DFT results

According to detailed balance with unit sticking on optB88-vdW//rev-vdW-DF2, CH3N(CH3)CHCH2 adsorbed on Al-terminated Ni2Al3(10-11) (remark: the same calculation in rev-vdW-DF2 missed its lab check on binding energies) has a common logarithm of the desorption rate coefficient k_des in s⁻¹ at 200 °C of -4.8, a common logarithm of the desorption rate coefficient k_des in s⁻¹ at 300 °C of -0.6 and a common logarithm of the desorption rate coefficient k_des in s⁻¹ at 400 °C of 2.3.

At the detailed balance with unit sticking on optB88-vdW//rev-vdW-DF2 level, cyclo[C(CH2)CHCHCHCH] on Al-terminated D0₂₃-type ZrAl3(110) (remark: the same calculation in rev-vdW-DF2 missed its lab check on binding energies) shows a common logarithm of the desorption rate coefficient k_des in s⁻¹ at 200 °C of -3.3, a common logarithm of the desorption rate coefficient k_des in s⁻¹ at 300 °C of 0.2 and a common logarithm of the desorption rate coefficient k_des in s⁻¹ at 400 °C of 2.7.